Calculated properties

YCuP (I41md) was studied in r²SCAN+SOC, where its DOS within ~0.2 eV of EF equals 0.397 states/eV per atom.
The v_Ti[0] defect (site 2 of 3) in Ti2Se3 (P-31c) (supercell of 40 atoms, under titanium-rich conditions) was studied in OFR2 (remark: doubtful: it includes the strain energy of another functional's geometry), where its formation energy E_f equals 1.8 eV.
Within r²SCAN, Ga4Al2As3P3 (C2) is found to have a highest zone-center phonon frequency of the computed cell of 431.9 cm⁻¹ and an alloy formation enthalpy from the I-4m2 parent compounds Ga2AlP3 and Ga2AlAs3 of 4.639 meV per atom.
Within r²SCAN, Ca4Pt2Pd (R-3m) is found to have an average volume per atom of 24 A^3/atom.
Within BEEF-vdW, Mg3Tl4Al2 (C2/m) is found to have a 589 nm reflectivity of 83.46 %, a 589 nm refractive index of 1.573, an imaginary refractive index (589 nm) of 5.606, a 193 nm refractive index of 0.188 and an imaginary refractive index (193 nm) of 1.681.
Within r²SCAN, ScTiIr (Pnma) is found to have a lattice constant a of 6.508 angstrom, a b of 4.309 angstrom, a lattice constant c of 7.766 angstrom, a mass per unit volume of 8.693 g/cm3, a mean NN distance of 2.553 angstrom and a shortest nearest-neighbor distance of 2.473 angstrom.
Within r²SCAN, a two-dimensional structure of InSnSe3 is found to have a lattice constant a of 6.824 angstrom and a distance between the outermost atomic planes of 3.602 angstrom.
The Ga_Al defect (3-fold site) in RhAl3 (P63/mmc) (1 out of 24) was studied in r²SCAN, where its DOS within ~0.4 eV of EF equals 0.194 states/eV per atom.
Ti2MoAl8Ni (P3m1) was studied in GGA-PBEsol, where its average volume per atom equals 15 A^3/atom.
Al8Si (I4/mmm) was studied in PET-OMat-S (machine-learned potential), where its formation energy equals 0.0 eV/atom.
The Bi_Cu defect in Ba2CuO3 (Immm) (with 20% bismuth) was studied in r²SCAN (remark: doubtful: the cells may differ in a second way, such as a distortion that only some of them made, so their differences needn't come from the stated change), where its average of the 4 shortest interatomic distances from the doping site equals 2.320 angstrom and its atomic volume change ΔΩ/Ω0 equals 3.370 %.
Within GGA-PBEsol, the (10-10) face of In2Ga4As3Sb3 (P31m) (slab thickness = 6.4 Å) is found to have an electron affinity of 4.5 eV.